Simulation summary

AuIr₂Zn₈ in Cmmm; r2SCAN meta-GGA; volume-normalised absorption cross-section of a small spherical particle in water over 400–700 nm 19 μm²/μm³; volume-normalised absorption cross-section of a small spherical particle in water over 700–1350 nm 4.5 μm²/μm³
PdTlY in P6̄2m; r2SCAN meta-GGA; stiffness coefficient c11 137 GPa; stiffness coefficient c12 79.9 GPa; stiffness coefficient c13 75.8 GPa; stiffness coefficient c33 105 GPa; stiffness coefficient c44 35.8 GPa
CaAg5Sn2 in Immm; r2SCAN meta-GGA; ωp 5.22 eV; rms band velocity at the Fermi level 8.08 ×10⁵ m/s; ρλ 15.1 ×10⁻¹⁶ Ω m²; minimum plasma energy ħω_p 4.99 eV; plasma frequency along the direction where it is highest 5.59 eV; ρ0λ along the best axis 13.0 ×10⁻¹⁶ Ω m²
GePdSe₃ in C2/m; r2SCAN + SOC; r²SCAN bandgap including SOC 0.98 eV
TiMoF6 in C2/m; r2SCAN+U shifted to the HSE06 gap; absorption threshold for vertical transitions at α = 1 μm⁻¹ 4.78 eV; theoretical blueshift of the absorption onset from the bandgap 1.71 eV; absorption threshold for vertical transitions at α = 10 μm⁻¹ 4.82 eV; linear absorption coefficient (direct transitions, 589 nm) 0.00 per μm; η_max of an ideal 0.5 μm thick solar cell (direct transitions only) 0.3 %
Al₄La₁₂Mn₃Se₂₈ in P1; r2SCAN+rVV10; Js 0.029 T
Rh₄Sr₃Zn₄ in I4̄3m; r2SCAN meta-GGA; minimum rhodium–zinc bond distance d_min 2.45 angstrom; minimum strontium–zinc bond distance d_min 3.18 angstrom
AlCoIrZr in F4̄3m; r2SCAN meta-GGA; mean atoms-in-molecules (AIM) charge on Zr 1.65 e; mean atoms-in-molecules (AIM) charge on Co -0.57 e; mean atoms-in-molecules (AIM) charge on Ir -2.78 e; mean atoms-in-molecules (AIM) charge on Al 1.70 e